First-principles data

β-Si3N4 (P63/m), interstitial N, net spin 1 μB at charge 0 and 0 μB at charge -1, in a metastable form at charge 0 by hybrid DFT (HSE06) (remark: such barriers missed their lab check, and real ones can be far lower) => ΔEb for electron capture, q = 0 (classical, from potential energy curves along the configuration coordinate) 1.39 eV, Marcus-theory energy barrier to electron capture, initial charge 0 0.88 eV, non-radiative hole-capture barrier by Marcus theory, starting from charge state -1 0.01 eV
bixbyite indium(III) oxide (Ia-3), Cr(In), In site, CN = 6 (O), d_avg = 2.18 Å, M = 2 μB (q = +1), 3 μB (q = 0), metastable at q = +1 by DD-r²SCAN (remark: the host also self-traps holes; from an extrapolated curve; such barriers missed their lab check, and real ones can be far lower) => classical barrier to hole trapping by the defect in charge state 0, from configuration-coordinate curves 0.02 eV
monoclinic ZrO2 (P21/c), Cr on Zr's site, net spin 2 μB at charge 0 and 3 μB at charge -1 by DFT (r2SCAN) (remark: the host also self-traps holes; from an extrapolated curve; such barriers missed their lab check, and real ones can be far lower) => classical barrier to hole trapping by the defect in charge state -1, from configuration-coordinate curves 0.03 eV
MgO (Fm-3m), P on O's site, net spin 1 μB at charge 0 and 0 μB at charge -1 by DFT (r2SCAN) (remark: the carrier changes its orbital on the way; such barriers missed their lab check, and real ones can be far lower) => ΔEb for electron capture, q = 0 (classical, from potential energy curves along the configuration coordinate) 1.06 eV, Marcus-theory energy barrier to electron capture, initial charge 0 1.13 eV, non-radiative hole-capture barrier by Marcus theory, starting from charge state -1 0.51 eV